## NiAs-type SnIr
r²SCAN results
density: 13.30 g/cm³
energy above competing phases: -20 meV/atom
cohesive energy: 5.45 eV/atom
states at Fermi level: 0.37 per eV per atom

## Ti11ZrO24 [Cm]
r²SCAN results
density: 3.81 g/cm³
energy above competing phases: 14 meV/atom
cohesive energy: 6.83 eV/atom

## Ta20Si13 [C2/c]
GGA-PBEsol results
density: 12.89 g/cm³
energy above competing phases: 33 meV/atom
states at Fermi level: 0.42 per eV per atom

## SnCo2Ti2Te [P-4m2]
r²SCAN+rVV10 results
density: 7.66 g/cm³
energy above competing phases: -17 meV/atom
cohesive energy: 4.86 eV/atom

## Ag2CeO3 [C2/m]
r²SCAN results
density: 6.40 g/cm³
energy above competing phases: 112 meV/atom
cohesive energy: 4.86 eV/atom

## Ru4ZnGa2Sn [P4/mmm]
r²SCAN+rVV10 results
density: 10.73 g/cm³
energy above competing phases: 66 meV/atom
cohesive energy: 4.92 eV/atom
states at Fermi level: 0.82 per eV per atom

## BiCuS2 [C2/m]
r²SCAN+D4 results
density: 6.40 g/cm³
energy above competing phases: 28 meV/atom
observed: BiCuS2 (emplectite, Pnma): density = 6.38 g/cm³

## V2Nb4CrSiO20 [P2]
r²SCAN+rVV10 results
density: 4.14 g/cm³
energy above competing phases: 12 meV/atom
cohesive energy: 6.32 eV/atom

## IrLa2I2 [R-3m]
r²SCAN results
density: 6.65 g/cm³
cohesive energy: 4.79 eV/atom
states at Fermi level: 0.32 per eV per atom

## Al5Co24 [I-43m]
r²SCAN results
density: 7.84 g/cm³
energy above competing phases: 90 meV/atom
cohesive energy: 4.63 eV/atom
states at Fermi level: 0.82 per eV per atom

## Nb2LiO4N [Cmcm]
r²SCAN results
density: 4.49 g/cm³
cohesive energy: 6.25 eV/atom

## germanium disulfide (GeS2) [P-3c1]
r²SCAN+D4 results
density: 3.63 g/cm³
energy above competing phases: 133 meV/atom
observed: GeS2 (phase not stated): density = 2.9 g/cm³

## ordered GaTe0.5Se0.5 [R3m]
r²SCAN results
density: 5.01 g/cm³
energy above competing phases: 33 meV/atom
cohesive energy: 3.16 eV/atom

## CdPd3Zr3As2 [Imm2]
r²SCAN+rVV10 results
density: 8.02 g/cm³
energy above competing phases: 241 meV/atom
cohesive energy: 5.04 eV/atom

## BeAl2O4 [Pnma]
r²SCAN results
density: 3.71 g/cm³
cohesive energy: 6.42 eV/atom
observed: density = 3.72 g/cm³ (olivine, 298 K, X-ray)

## InCsO2 [I-42d]
r²SCAN results
density: 5.52 g/cm³
energy above competing phases: 2 meV/atom
cohesive energy: 3.86 eV/atom

## BiCu5Ca6LiP5 [P-62m]
r²SCANh results
density: 4.36 g/cm³
energy above competing phases: 61 meV/atom

## ThPt5Al [P4/mmm]
r²SCAN results
density: 16.57 g/cm³
energy above competing phases: 35 meV/atom
cohesive energy: 6.41 eV/atom
states at Fermi level: 0.19 per eV per atom

## Cu2LaSrGe2N2 [P4mm]
r²SCAN results
density: 6.53 g/cm³
energy above competing phases: 11 meV/atom
cohesive energy: 4.56 eV/atom
states at Fermi level: 0.23 per eV per atom

## FeMnSb [F-43m]
r²SCAN results
density: 7.11 g/cm³
energy above competing phases: 169 meV/atom
cohesive energy: 3.47 eV/atom
states at Fermi level: 0.42 per eV per atom

## Ir4Cu4PbBa7O24 [P2]
r²SCAN+U results
density: 8.06 g/cm³
energy above competing phases: 27 meV/atom

## La2SrO4 [Cmcm]
r²SCAN results
density: 5.86 g/cm³
energy above competing phases: 77 meV/atom
cohesive energy: 6.40 eV/atom

## Mo3NiF20 [P-1]
r²SCAN+U+rVV10 results
density: 3.84 g/cm³
energy above competing phases: 57 meV/atom

## GaRh2Mg [P4/mmm]
r²SCAN results
density: 8.86 g/cm³
energy above competing phases: 19 meV/atom
cohesive energy: 4.57 eV/atom
states at Fermi level: 0.27 per eV per atom